Calculated properties

| Compound | Symmetry | Theory | Result |
|---|---|---|---|
| ordered Zr0.5Hf0.5N | Pmmn, orthorhombic | RPBE | density of states N(E) averaged over approximately EF ± 0.2 eV 0.315 states/eV per atom |
| ordered Ge0.25Si0.75O2 | Cmmm, orthorhombic | PBEsol | energy relative to the Immm ordering -2.745 meV per atom |
| ordered In0.75Ga0.25Te0.5Se0.5 | P3m1, trigonal | SevenNet-l3i5+D3(BJ) (machine-learned potential) | arithmetic mean of the Voigt and Reuss shear moduli 8.18 GPa; aggregate Young's modulus Y (VRH) 21.96 GPa; stiffness matrix element C11 45.19 GPa; stiffness matrix element C12 23.08 GPa; stiffness matrix element C13 14.36 GPa; stiffness matrix element C33 26.66 GPa |
| Ga2NP | R3m, rhombohedral | PBE | density of states N(E) averaged over approximately EF ± 0.2 eV 0.079 states/eV per atom |